Calculations on Rh4PbBiSb2 (space group Pm, monoclinic) (NM calculation) with r2SCAN yield a theoretical density of 11.28 g cm⁻³, an E_coh of 4.37 eV per atom and a density of states at the Fermi level of 0.419 per eV per atom.
Calculations on K2Be3Se4 (space group C222, orthorhombic) with PBE yield a theoretical density of 3.53 g cm⁻³, an energy relative to competing phases of 15 meV/atom and an E_coh of 3.53 eV per atom.